With PBEsol, we obtain for interstitial O at the Σ3 (112)[1-10] symmetric tilt grain boundary in CsCl-type NiAl (one solute atom per 0.80 nm²) (remark: not checked against measurements) a Rice-Wang change in work of separation per solute atom, solute left in its as-cleaved position (negative if embrittling) of -1.85 eV.